DFT results

Within DFT-LDA, tetragonal AlCu$_{2}$Ir (space group I4/mmm) is found to have an energy of formation of -0.25 eV per atom. Within r2SCAN+rVV10, tetragonal Sn$_{2}$MgGeO$_{4}$ (space group I4mm) is found to have an energy of formation of -1.60 eV per atom.